Computed values

| Compound | Symmetry | System | Method | Remark | Result |
|---|---|---|---|---|---|
| monoclinic FeNb2O6 (iron(II) niobate) | C2/m | (0 0 1) face, slab thickness = 11.9 Å | GGA-PBEsol | - | work function 3.42 eV |
| Sn4Sb2TeSe | Fmm2 | neutral Sn vacancy (next to 2 Sb, 2 Se and 2 Te), 32-atom cell, from the pure elements | PET-OMAD-S (machine-learned potential) | - | defect formation energy 0.66 eV |
| trigonal Nb1 Ta1 Ti1 | P3m1 | - | GGA-PBEsol | - | density of states within about 0.4 eV of the Fermi level 1.439 states/eV per atom |
| rhombohedral Mn1 Pt2 Sn4 | R-3m | - | r²SCAN | - | energy of formation -0.42 eV per atom |
| trigonal Ba1 Nb1 O8 P2 | P-3m1 | silicon dopant on a phosphorus site, 1 out of 6 | r²SCAN | - | lattice constant a 5.254 Å; lattice constant c 7.448 Å; mean distance from the doped site to its 4 nearest neighbours 1.618 Å; change in volume per atom 0.434 % |
| monoclinic Ge5 La2 Pd3 | C2/c | neutral germanium-on-palladium antisite defect (5-fold site), 40-atom cell, chemical potentials of the pure elements | PET-MAD-S 1.6 (machine-learned potential) | - | defect formation energy 1.78 eV |
| trigonal Mo1 S3 Se1 Ta1 | P3m1 | antimony dopant on a selenium site (next to 3 Ta), 1 out of 6 | r2SCAN+D3(BJ)-ATM | - | substitution energy 2.11 eV |
| HfPdCuGa | F-43m | (110) surface, 6.6 Å film | DFT-LDA | doubtful: it includes the strain energy of another functional's geometry | surface energy 2.11 J/m² |
| orthorhombic Ag1 Ir1 Mo5 Ti1 | Pmm2 | lead dopant on a silver site, 1 out of 4 | DFT-LDA | doubtful: it includes the strain energy of another functional's geometry | substitution energy 0.32 eV |
| Hg3Zn5S4Se4 | Pm | neutral Hg-on-Zn antisite (site 2 of 5), 32-atom cell | r²SCAN | - | mean outward shift of the defect site's first shell of neighbours 0.184 Å; largest shift of a host atom 0.209 Å |
| pyrite-type ruthenium dioxide | - | - | PBEsol+DMFT | - | largest lasting moment of a d shell in the paramagnet 0.479 μB; largest instantaneous moment of a d shell 1.664 μB |
| rhombohedral Cu2 Ni1 Sr1 | R3m | (11-20) face, slab thickness = 8.2 Å | AM05 | - | surface energy 1.43 J/m² |
| Ir2Rh | Immm | (001) surface, 4.0 Å film | r²SCAN | - | surface energy 3.22 J/m² |
| cubic Au1 Fe4 Zr1 | F-43m | - | HISS | doubtful: the cells may be in different spin or electronic states, so their differences needn't come from the stated change | density of states within about 0.4 eV of the Fermi level 0.397 states/eV per atom; spin polarisation near the Fermi level -6.34 %; largest spin moment on one atom 3.125 μB |
| TiNb2Ge6 | C222 | - | r2SCAN+SOC | - | volume 16.0 Å³ per atom |
| monoclinic Cd4 Hg1 S4 Te1 | Cm | (0 1 0) face, slab thickness = 4.2 Å | DFT-LDA | - | electron affinity 3.86 eV |